First-principles data

Compound  Theory  Remark  Longest Al-C bond length within the adsorbate [Å]  Al-F bond length within the adsorbate [Å]
Al(C$_{2}$H$_{5}$)$_{3}$F on the mixed aluminum/ruthenium-terminated RuAl (110) surface  rev-vdW-DF2  a bond is so stretched that an adsorbate may be little more than its pieces; some starts fell apart, so it may be short-lived  2.45  1.71